Computed values

Task: estimate the r2SCAN meta-GGA result for an O atom (bonded to 2 In, 1 Ga and 1 Zn; 2.55 Å from the defect) at an O vacancy holding one H (charge +1; as H on metal; the missing O was bonded to 3 In and 1 Ga; nearest metals In at 1.9 Å, In at 2.5 Å, In at 2.6 Å, Ga at 2.7 Å and Zn at 3.0 Å) in non-crystalline In–Ga–Zn oxide with [In]:[Ga]:[Zn] = 1:2:1 (remark: such values missed their lab check; a learned potential made the glass; includes a lasting rearrangement of the glass).
Answer: quadrupole coupling C_Q of ¹⁷O -2.14 MHz and field-gradient asymmetry η 0.78

Q: What does r²SCAN+rVV10//rev-vdW-DF2 give for a layer of adsorbed F atoms on Si/Ti-terminated C54 TiSi2(131) (lattice parameters a < b < c) (1.11 nm² surface supercell) (remark: not checked against measurements)?
A: The mean formation energy per adsorbate (12.7 per nm², against F2(g)) is -4.09 eV.

Q: What does transition-state theory on r²SCAN+rVV10 give for one H2 molecule in hydrogen-containing amorphous carbon (36 at.% H, cell formula C96H54) (bottleneck of one simulation box, all-C ring of size 26, nearest atom of the unperturbed glass 1.43 Å from the center, minimum guest–host separation r(H···H) = 1.68 Å) (remark: this method missed its lab check on average over such films; the glass is a bond-switching model; uncertain by an order of magnitude or more; a real film may be far more permeable)?
A: The log10 of the permeability in mol/(m s Pa) (that cell's, dilute gas, 25 °C) is -28.0, the log10 of the permeability in mol/(m s Pa) (that cell's, dilute gas, 200 °C) is -22.5 and the log10 of the permeability in mol/(m s Pa) (that cell's, dilute gas, 400 °C) is -19.7.

Q: What does HSE06-D3(BJ) on r²SCAN+rVV10 geometries give for free-standing pristine monolayer 1H-WS2 (in a periodic sheet of 81 atoms)?
A: The calculated gap between the filled and empty levels at Γ is 2.32 eV.